Formula, Space group, Method, Heat of formation [eV atom⁻¹]
tetragonal MoNi2Al, #123, PET-OMat-S (machine-learned potential), -0.32